{"formula": "Mg4Cu3In", "sg": "P4/mmm, no. 123", "xc": "PET-OMAD-S (machine-learned potential)", "remark": "doubtful: it relaxed to a cell whose proportions differ from the given one's by over 8%", "bulk modulus [GPa]": 63}
{"formula": "HfSnO4", "sg": "Cmmm, no. 65", "case": "ε_biax = +0.5% in the (001) plane", "xc": "DD-r2SCANH", "theoretical band gap [eV]": 5.0}
{"formula": "Sc2Zn", "sg": "I4/mmm, no. 139", "xc": "hybrid DFT (HSE06)", "remark": "doubtful: it includes the strain energy of another functional's geometry", "formation energy [eV per atom]": -0.2}
{"formula": "rutile-type ruthenium dioxide", "case": "ε_biax = -1.5% in the (110) plane", "xc": "WC", "density of states within about 0.2 eV of the Fermi level [states/eV per atom]": 0.592}
{"formula": "Hf2ZrTiS4Se4", "sg": "C2/m, no. 12", "xc": "r2SCAN+D3(BJ)", "volume [Å³ per atom]": 23}
{"formula": "BaIr", "sg": "R-3m, no. 166", "case": "at 4 GPa", "xc": "DFT (r2SCAN)", "remark": "doubtful", "density of states within about 0.2 eV of the Fermi level [states/eV per atom]": 0.760}
{"formula": "β-beryllium oxide", "case": "-0.5% axial strain in the [001] direction", "xc": "Tersoff (force field)", "energy relative to the unstrained cell [meV/atom]": 0.292, "uniaxial stress, positive in tension [GPa]": -2.357}
{"formula": "ErCoZn", "sg": "Imma", "xc": "r2SCAN+SOC", "theoretical band gap [eV]": 0.0}
{"formula": "Cs2TiBr4Cl2", "sg": "I4/mmm, no. 139", "xc": "optB88-vdW", "volume [Å³ per atom]": 33}
{"formula": "GeSi7", "sg": "P-43m", "case": "-1.2% uniaxial strain along [111]", "xc": "MACE-MPA-0 (machine-learned potential)", "volume [Å³ per atom]": 21}
{"formula": "ordered AlAs0.6Sb0.4", "sg": "Imm2, no. 44", "case": "+3% equibiaxial strain in (001), other strain components zero", "xc": "DFT (r2SCAN)", "mean distance to the nearest neighbour [Å]": 2.545, "shortest distance from Al to its first shell of neighbours [Å]": 2.511, "longest distance from Al to its first shell of neighbours [Å]": 2.724}
{"formula": "LaPdGeC", "sg": "P4/nmm", "xc": "r2SCAN+D3(BJ)-ATM", "volume [Å³ per atom]": 18}